Calculated properties

compound & system & functional & remark & transition level above valence band of 4H-SiC (-3/-4) [eV] \\
\hline
near-interface V_Si for SiO₂ on polar-face 4H-SiC (model 3) & z = 3.2 Å on the 4H-SiC side of interface 1 (Si-face (0001) 4H-SiC against SiO₂), bonded to 4 C atoms & HISS & one site in one model; one charge is only metastable; the same calculation in HSE06 missed its lab check & 3.76 \\